Calculated properties

amorphous indium-gallium-tin oxide with a cation ratio of In:Ga:Sn = 1:1:1 by r²SCAN (remark: a learned potential made the glass; not checked against measurements) => fraction of In atoms with coordination number 4 3 %, fraction of In atoms with coordination number 5 32 %, fraction of In atoms with coordination number 6 61 %, fraction of In atoms with coordination number 7 3 %, fraction of In atoms with coordination number 8 1 %
amorphous indium-gallium-zinc oxide with a cation ratio of In:Ga:Zn = 3:2:1 by r²SCAN (remark: a learned potential made the glass) => fraction of In atoms with coordination number 4 2 %, fraction of In atoms with coordination number 5 39 %, fraction of In atoms with coordination number 6 57 %, fraction of In atoms with coordination number 7 1 %
amorphous ternary In-Zn-O oxide, In:Zn = 1:5 by atom count by r²SCAN (remark: a learned potential made the glass) => fraction of In atoms with coordination number 4 4 %, fraction of In atoms with coordination number 5 56 %, fraction of In atoms with coordination number 6 40 %